At the PBEsol level, Li2Mn3GaO8 (space group R-3m) shows a density of states within about 0.4 eV of the Fermi energy of 0.247 states/eV per atom, a spin polarisation near the Fermi level of -95.47 % and a maximum site-projected spin moment of 2.508 μB.